Simulation summary

- ScNi4Ge (No. 66): DFT-r2SCAN bulk modulus K 174 GPa
- Fe3Co4Zn (No. 166): DFT-r2SCAN bulk modulus K 192 GPa
- ScTiNiSi2 (No. 12): DFT-r2SCAN bulk modulus K 145 GPa
- Hg2ZnBr2Cl2 (C2): r2SCAN+rVV10 bulk modulus K 20 GPa
- ScNbNi6 (No. 187): DFT-r2SCAN bulk modulus K 198 GPa
- Hf4AsN4Te (No. 13): DFT-r2SCAN bulk modulus K 155 GPa
- K2SrTh4Mg6P6N4S (I4/mmm): r2SCAN+rVV10 bulk modulus K 56 GPa
- CuAl4P7 (No. 88): r2SCAN+rVV10 bulk modulus K 90 GPa